Computed values

NiCl2 in P63mc was studied in MS-PBEl, where its maximum local spin moment equals 1.577 μ_B. In the lab, NiCl2 (CdCl2 type, R-3m) shows an ordered moment of 2.11 μB (for Ni).